Simulation summary

HSE06 ΔSCF on r2SCAN+rVV10 geometries predicts that a Cl atom (bonded to Si of the surface) of reacted MoOCl4 (split into Cl3MoO (on O) and Cl (on Si)) on amorphous SiO2 with 4.1 F per nm² (coverage 0.69 per nm²) (remark: its lab check passed, but had no case like this; one small patch, and a learned potential made the glass; the surface is metastable, as it has a lower form; other products may be lower) has a core-level Cl 2p3/2 binding energy (from the vacuum level of the adsorbate-free surface, calibrated to one measured line) of 206.07 eV.
PBEsol ΔSCF on r2SCAN+rVV10 geometries predicts that a Cl atom (bonded to Si of the surface) of the adsorbed product of the step HfCl4 → HfCl3* + Cl* on bare Si(100), with buckled dimers (p(2×2)) (coverage 0.85 per nm²) (remark: its lab check passed, but had no case like this; the product may have lower forms) has a core-level Cl 2p3/2 binding energy (from the vacuum level of the adsorbate-free surface, calibrated to one measured line) of 203.95 eV.
PBEsol ΔSCF on r2SCAN+rVV10 geometries gives a Cl atom (bonded to Hf) of intact adsorbed HfCl4 on clean α-Al2O3(0001) (surface concentration Γ = 0.73 nm⁻²) (remark: its lab check passed, but had no case like this; at best metastable, as a reacted form is lower) a core-level Cl 2p3/2 binding energy (from the vacuum level of the adsorbate-free surface, calibrated to one measured line) of 203.38 eV.
PBEsol ΔSCF on r2SCAN+rVV10 geometries predicts that a Cl atom (bonded to Nb, and to 2 Ru of the surface; one of 2 alike) of intact adsorbed NbCl5 on bare Ru(0001) slab (surface concentration Γ = 0.99 nm⁻²) (remark: its lab check passed, but had no case like this) has a core-level Cl 2p3/2 binding energy (from the Fermi level, calibrated to one measured line) of 198.94 eV.
PBEsol ΔSCF on r2SCAN+rVV10 geometries gives a Cl atom (bonded to Zn, and to Zn of the surface) of intact adsorbed ZnCl2 on clean amorphous InGaZnO4 surface (surface concentration Γ = 0.86 nm⁻²) (remark: its lab check passed, but had no case like this; one small patch, and a learned potential made the glass) a core-level Cl 2p3/2 binding energy (from the vacuum level of the adsorbate-free surface, calibrated to one measured line) of 205.07 eV.
RPBE ΔSCF on r2SCAN+rVV10 geometries gives a Cl atom (in CH3Cl2Si; bonded to Si) of reacted SiMeCl3 (split into CH3Cl2Si (on Ir) and Cl (on Ir)) on bare Ir(111) (coverage 0.98 per nm²) (remark: its lab check passed, but had no case like this; other products may be lower) a core-level Cl 2p3/2 binding energy (from the Fermi level, calibrated to one measured line) of 198.76 eV.
r2SCAN ΔSCF on r2SCAN+rVV10 geometries gives a Cl atom (in Cl3Ta; bonded to Ta, and to 2 Mo of the surface) of reacted TaCl5 (split into Cl3Ta (on Mo) and 2 × Cl (on Mo)) on bare Mo(110) (coverage 0.89 per nm²) (remark: its lab check passed, but had no case like this; other products may be lower) a core-level Cl 2p3/2 binding energy (from the Fermi level, calibrated to one measured line) of 199.50 eV.
RPBE ΔSCF on r2SCAN+rVV10 geometries gives a Cl atom (in Cl3Hf; bonded to Hf, and to Ru of the surface) of reacted HfCl4 (split into Cl3Hf (on Al and Ru) and Cl (on Al and Ru)) on clean RuAl(110) (surface concentration Γ = 1.00 nm⁻²) (remark: its lab check passed, but had no case like this; other products may be lower) a core-level Cl 2p3/2 binding energy (from the Fermi level, calibrated to one measured line) of 198.95 eV.
PBEsol ΔSCF on r2SCAN+rVV10 geometries predicts that a Cl atom (in Cl4Ta; bonded to Ta, and to Hf of the surface; Cl-Ta 2.44 Å, Cl-surface Hf 2.81 Å) of the adsorbed product of the step O-H* + TaCl5 → O-TaCl4* + HCl on hydroxylated m-HfO2(-111) with terminal and bridging OH coverages of 2.3 and 2.3 nm⁻² (surface concentration Γ = 0.76 nm⁻²) (remark: its lab check passed, but had no case like this; the product may have lower forms) has a core-level Cl 2p3/2 binding energy (from the vacuum level of the adsorbate-free surface, calibrated to one measured line) of 203.72 eV.